Calculated properties

Calculations on HfPo (F4̄3m) with OFR2 (remark: doubtful) yield a mean Fermi velocity of 2.313 10⁵ m/s.